First-principles data

crystal	method	valence band step from Ge2Sb2Te5 to GeSe [eV]	conduction band step from Ge2Sb2Te5 to GeSe [eV]
Pnma GeSe(001) on P-3m1 Ge2Sb2Te5(0001)	r²SCAN+rVV10 with HSE06 band edges	-0.10	0.90